DFT results

Formula & Symmetry & Theory & Energy of formation [eV per atom] \\
\hline
Pd2Al & I4/mmm & DFT (r2SCAN) & -0.8 \\
Ca$_{5}$La$_{6}$Ga$_{18}$O$_{6}$SeS$_{36}$ & P1, #1 & hybrid DFT (HSE06) & -1.5 \\
intermetallic TiCuZn$_{2}$ & P4/mmm, #123 & DFT (r2SCAN) & -0.1 \\
Ru2Nb3O10 & Pna21 & DFT (r2SCAN) & -2.3 \\